Calculated properties

We ran DFT-PBE on Ni12AlGeSi2 (I4/mmm) and found that its alloy formation enthalpy from the P4/mmm parent compounds Ni6GeSi and Ni6AlSi is 0.815 meV atom⁻¹.